{"compound": "YPtAs", "space_group": "#194", "method": "r2SCAN", "average linear thermal expansion coefficient at 300 K [×10⁻⁶ K⁻¹]": 10.8, "average linear CTE (300–1000 K) [×10⁻⁶ K⁻¹]": 11.2, "α_L (full QHA, 300 K) [×10⁻⁶ K⁻¹]": 11.5, "thermal expansivity due to electrons [×10⁻⁶ K⁻¹]": 0.2, "average Gruneisen parameter at 300 K": 1.83, "isochoric temperature derivative of pressure at 300 K [MPa/K]": 3.6}
{"compound": "β-WB", "space_group": "Cmcm", "method": "r2SCAN", "highest phonon energy ħω_max [meV]": 89}
{"compound": "KPrF4", "space_group": "#62", "system": "T/K = 300", "method": "r2SCAN", "phonon frequency below which 50% of the heat is carried for a grain size of 100 nm [cm⁻¹]": 67, "phonon frequency below which 90% of the heat is carried for a grain size of 100 nm [cm⁻¹]": 158}
{"compound": "Cs2NaInF6", "space_group": "Fm-3m", "system": "electrons", "method": "r2SCAN with spin–orbit coupling", "maximum power factor per unit relaxation time (PF/τ) at 300 K [×10¹⁰ W/(m K² s)]": 3.1, "maximum power factor per unit relaxation time (PF/τ) at 600 K [×10¹⁰ W/(m K² s)]": 8.5, "maximum power factor per unit relaxation time (PF/τ) at 900 K [×10¹⁰ W/(m K² s)]": 15}
{"compound": "SrHfVO5", "space_group": "C2/c", "method": "r2SCAN+U", "remark": "without LO-TO splitting", "highest-frequency Γ mode without LO–TO splitting [cm⁻¹]": 865}
{"compound": "G-type La2Si2O7", "system": "valence-band holes", "method": "HSE06 with spin–orbit coupling", "remark": "The holes are so heavy that they may hop rather than move in bands, which the calculation assumes", "900 K Seebeck coefficient when doped to 1e+18 carriers per cubic centimeter [μV/K]": 845, "900 K Seebeck coefficient when doped to 1e+19 carriers per cubic centimeter [μV/K]": 647, "900 K Seebeck coefficient when doped to 1e+20 carriers per cubic centimeter [μV/K]": 448, "900 K Seebeck coefficient when doped to 1e+21 carriers per cubic centimeter [μV/K]": 252}
{"compound": "RbCo2Se3", "space_group": "#63", "system": "T/K = 300", "method": "r2SCAN", "median v_g (heat carriers, lowest-κ direction) [km s⁻¹]": 0.84, "median τ of heat-carrying phonons along the direction of lowest κ [ps]": 8.0}
{"compound": "InBr3", "space_group": "#12", "system": "valence-band holes", "method": "HSE06 with spin–orbit coupling", "300 K Seebeck coefficient when doped to 1e+18 carriers per cubic centimeter [μV/K]": 740, "300 K Seebeck coefficient when doped to 1e+19 carriers per cubic centimeter [μV/K]": 542, "300 K Seebeck coefficient when doped to 1e+20 carriers per cubic centimeter [μV/K]": 345, "300 K Seebeck coefficient when doped to 1e+21 carriers per cubic centimeter [μV/K]": 155}
{"compound": "Ag2MgSnS4", "space_group": "#82", "method": "r2SCAN", "Fröhlich effective mass for holes [mₑ]": 0.91, "Frohlich mass (electron) [mₑ]": 0.21}
{"compound": "Ca(SCN)2·2H2O", "space_group": "Pnma", "method": "r2SCAN+rVV10 and r2SCAN", "wavenumber ν̃ of the most intense IR line [cm⁻¹]": 3502, "integrated intensity of the strongest infrared absorption band [km/mol]": 1436, "sum of IR intensities [km/mol]": 8451, "wavenumber of the highest-lying longitudinal polar phonon [cm⁻¹]": 3524}
{"compound": "In3AlP4", "space_group": "#215", "system": "valence-band holes", "method": "HSE06 with spin–orbit coupling", "maximum power factor per unit relaxation time (PF/τ) at 300 K [×10¹⁰ W/(m K² s)]": 17, "maximum power factor per unit relaxation time (PF/τ) at 600 K [×10¹⁰ W/(m K² s)]": 48, "maximum power factor per unit relaxation time (PF/τ) at 900 K [×10¹⁰ W/(m K² s)]": 85}
{"compound": "KPt2S3", "space_group": "R-3m", "system": "at 600 K", "method": "r2SCAN", "third- to second-order force ratio F_3/F_2 in percent at classical thermal displacements": 23, "percentage contribution of four-phonon processes to the scattering of heat-carrying phonons": 19, "off-diagonal contribution to lattice thermal conductivity in percent": 10}
{"compound": "Ba2LaCu2NbO8", "space_group": "I4/mcm", "method": "HSE06", "electronic dielectric constant": 4.94, "refractive index n": 2.22, "linear birefringence": 0.165, "below-bandgap Fresnel reflectance": 0.144, "α_e [Å³ per formula unit]": 25.7}
{"compound": "Ca2NF", "space_group": "Fd-3m", "system": "at 300 K", "method": "r2SCAN", "third- to second-order force ratio F_3/F_2 in percent at classical thermal displacements": 15, "percentage contribution of four-phonon processes to the scattering of heat-carrying phonons": 15, "off-diagonal contribution to lattice thermal conductivity in percent": 14}
{"compound": "double perovskite Ca2CoReO6", "method": "r2SCAN+U", "calcium phonon band centre [cm⁻¹]": 207, "cobalt phonon band centre [cm⁻¹]": 200, "rhenium phonon band centre [cm⁻¹]": 195, "oxygen phonon band centre [cm⁻¹]": 415}
{"compound": "DyCrO3", "space_group": "#62", "method": "r2SCAN+U", "lattice vibrational free energy at 50 K [meV atom⁻¹]": 68, "lattice vibrational free energy at 100 K [meV atom⁻¹]": 66, "lattice vibrational free energy at 200 K [meV atom⁻¹]": 58, "lattice vibrational free energy at 298 K [meV atom⁻¹]": 43, "lattice vibrational free energy at 600 K [meV atom⁻¹]": -40, "lattice vibrational free energy at 1000 K [meV atom⁻¹]": -204}
{"compound": "Li3SrMnN3", "space_group": "#148", "method": "r2SCAN", "remark": "without LO-TO splitting", "highest-frequency Γ mode without LO–TO splitting [cm⁻¹]": 797}
{"compound": "Sr3Ga2As4", "space_group": "#15", "method": "r2SCAN+rVV10 and r2SCAN", "wavenumber ν̃ of the most intense IR line [cm⁻¹]": 221, "integrated intensity of the strongest infrared absorption band [km/mol]": 419, "sum of IR intensities [km/mol]": 2571, "wavenumber of the highest-lying longitudinal polar phonon [cm⁻¹]": 256}
{"compound": "NdZnPO", "space_group": "R-3m", "method": "r2SCAN", "electronic dielectric constant": 7.84, "lattice contribution to the static dielectric constant": 10.1, "refractive index n": 2.80, "linear birefringence": 0.172, "below-bandgap Fresnel reflectance": 0.224, "α_e [Å³ per formula unit]": 11.8}
{"compound": "gamma-InSe", "method": "r2SCAN and r2SCAN+rVV10", "remark": "signs depend on the cell's orientation", "purely electronic Pockels coefficient r22 [pm/V]": -2.86, "purely electronic Pockels coefficient r33 [pm/V]": -1.06, "purely electronic Pockels coefficient r51 [pm/V]": -0.02, "purely electronic Pockels coefficient r13 [pm/V]": -0.02}
{"compound": "6H-ZnS", "space_group": "P63mc", "method": "r2SCAN", "Fröhlich effective mass for holes [mₑ]": 0.86, "Frohlich mass (electron) [mₑ]": 0.20}
{"compound": "CaSeO4", "space_group": "Cmce", "system": "electrons", "method": "HSE06 with spin–orbit coupling", "900 K Seebeck coefficient when doped to 1e+18 carriers per cubic centimeter [μV/K]": -560, "900 K Seebeck coefficient when doped to 1e+19 carriers per cubic centimeter [μV/K]": -363, "900 K Seebeck coefficient when doped to 1e+20 carriers per cubic centimeter [μV/K]": -178}
{"compound": "Cs2ZnBr4", "space_group": "#62", "method": "r2SCAN+rVV10", "lattice vibrational free energy at 50 K [meV atom⁻¹]": 13, "lattice vibrational free energy at 100 K [meV atom⁻¹]": 2, "lattice vibrational free energy at 200 K [meV atom⁻¹]": -36, "lattice vibrational free energy at 298 K [meV atom⁻¹]": -85, "lattice vibrational free energy at 600 K [meV atom⁻¹]": -281, "lattice vibrational free energy at 1000 K [meV atom⁻¹]": -600}
{"compound": "KHgI3", "space_group": "#33", "method": "r2SCAN+rVV10", "constant-volume specific heat capacity at 298 K [kJ/(kg K)]": 0.198}